## alpha-Al₂O₃ (space group R3̄c), C dopant on an Al site neighboring a C dopant on an O site (CAl–CO), defect charge of -3
r²SCAN results
q_Bader(Al) for one atom 2.8 Å from the defect center: 2.50 e
avg. Bader charge (2 O sites, 2.9 Å from defect center): -1.67 e
q_Bader(Al) for one atom 3.0 Å from the defect center: 2.51 e
q_Bader(O) for one atom 3.2 Å from the defect center: -1.64 e
q_Bader(Al) for one atom 3.3 Å from the defect center: 2.51 e
q_Bader(O) for one atom 3.4 Å from the defect center: -1.67 e